Computed values

gadolinium niobate in I4_1/a, No. 88, (001) facet, thickness t = 11.0 Å | PBEsol | magnetic moment per atom: 1.17 μB/atom
Mo4CoNi3Ge4 in Pm, No. 6 | r2SCAN | average distance from Co to its 4 nearest neighbors: 2.331 Å | average distance from Ni to its 4 nearest neighbors: 2.322 Å
InAl5P2Sb4 in Cm, No. 8 | PET-OMat-S (machine-learned potential) | ΔHf: -0.21 eV atom⁻¹
SrCa3AgPd3 in Pmm2, No. 25 | PBEsol | DOS within ~0.4 eV of EF: 0.366 states/eV per atom
NbCo4Ag in F-43m, No. 216, neutral Nb antisite on the Co site, 24 atoms per supercell, pure elements as reference | PBEsol | formation energy E_f: 0.71 eV
WAlO4 in C2/m, No. 12, Ir at the W position, 1 in every 6 substituted | HSE06 | a-axis lattice constant: 9.094 Å | lattice parameter b: 5.708 Å | c lattice constant: 4.553 Å | average bond length at the dopant site (6 nearest neighbors): 1.989 Å | change in cell volume per atom: -0.009 %
ScPdAu4 in C2/m, (010) surface, 8.6 Å film | r2SCAN | average nearest-neighbor distance: 2.821 Å | slab thickness between the outermost nuclei: 7.206 Å | shortest interatomic distance: 2.814 Å
PtSi2 in Pnnm, (001) surface, 12.5 Å film | HSE06 | work function Φ: 4.82 eV
MgBe2Te3 in Cc, No. 9, (010) facet, thickness t = 12.6 Å | mBEEF (remark: doubtful: it includes the strain energy of another functional's geometry) | surface energy γ: 0.38 J/m^2
Ti2Ru3Sb2 in R3m, No. 160, neutral vacancy on the Ru sublattice (site 2 of 3), 28-site supercell | HSE06 | calculated largest eigenvalue gap in the neighborhood of the Fermi level: 0.547 eV | calculated HOMO-LUMO energy gap ΔEHL: 0.000 eV
HfZr2Co9 in R-3m, No. 166 | r2SCAN | DOS within ~0.4 eV of EF: 1.390 states/eV per atom
InGeI3 in Cmcm, (110) surface, 8.3 Å film | r2SCAN | surface energy γ: 0.10 J/m^2
K2Ge2F4ICl in Pm | HSE06 | calculated band gap Eg: 3.11 eV
Mg2Sc2Pt3 in R-3m, No. 166 | SevenNet-0 (machine-learned potential) | elastic modulus C44: 24.55 GPa | ν_VRH: 0.374 | aggregate compressional wave velocity VP: 3.794 km s⁻¹ | speed of sound (shear waves, polycrystal): 1.702 km s⁻¹ | elastic Debye temperature θD: 213.6 K
MgYPd2 in P4/mmm, No. 123, (110) facet, thickness t = 9.5 Å | LDA (remark: doubtful: it includes the strain energy of another functional's geometry) | surface energy γ: 1.18 J/m^2
Ta2NbMoSe8 in Imm2 | HSE03 | DOS within ~0.4 eV of EF: 0.496 states/eV per atom